compound	case	functional	remark	adsorption energy (negative if bound) [eV]
SiMe2(NMe2)2 adsorbed on α-cristobalite SiO2(101) with 4.9 Si-CH3 per nm²	coverage 0.61 per nm², intact	r2SCAN+rVV10	not checked against measurements	-0.49
Mo(CO)6 on the 2×1 Si(100) surface, each dimer half OH- and half H-terminated, with the OH ends all on one side of the row	coverage 0.85 per nm², intact	RPA@PBEsol//r2SCAN+rVV10	not checked against measurements	-0.36